We ran r²SCAN on r²SCAN+rVV10 geometries on intact adsorbed O2 on adsorbate-free Co(0001) (coverage 1.19 × 10¹⁴ cm⁻²) (remark: at best metastable, as a reacted form is lower) and found that its surface work function in the presence of the adsorbate is 5.38 eV. When a C atom (in C6H10; bonded to 3 H and C; one of 2 alike) of reacted 3-hexyne (inserted into a surface Si-N bond) on a-Si3N4 surface at coverages of 4.3 nm⁻² for NH2 and 4.3 nm⁻² for NH (coverage 0.86 × 10¹⁴ cm⁻²) is calculated with r²SCAN+rVV10 (remark: one small patch, and a learned potential made the glass; the surface is metastable, as it has a lower form; other products may be lower), the C-H bond distance is 1.09 Å, the bond distance R(C–C) is 1.53 Å and the height above the topmost non-hydrogen atom of the adsorbate-free surface is 0.8 Å.